DFT results

We ran DD-RSH-CAM on a Ba substitutional on Ga in Ga7AlAs8 (space group No. 216) (an ordered alloy, on the 24g site with 4 As neighbours at a mean 2.46 Å) (remark: this method missed its lab check on levels) and found that its ZPL energy for electron capture by the 0 charge state is 0.95 eV, its reorganization energy for electron capture by the q = 0 defect is 0.33 eV, its mean phonon energy ħω for electron capture at q = 0 is 16 meV, its Huang–Rhys factor (lower bound) for electron capture in the 0 charge state is 20.8, its classical barrier height E_b for radiationless electron capture at defect charge 0 is 0.29 eV and its peak emission energy E_em for electron capture at charge 0 (if radiative) is 0.62 eV.